First-principles data

Within MACE-MPA-0 (machine-learned potential), rutile SnO2 [P42/mnm] is found to have a formation energy per atom of -1.82 eV per atom. Experimentally, it has a formation enthalpy of -580.7 kJ/mol (tetragonal, 298 K).

Ni₂MnCo₃Fe₂ [Pmmm, #47] was studied in r²SCAN (remark: doubtful: it includes the strain energy of another functional's geometry), where its formation energy per atom equals -0.06 eV per atom.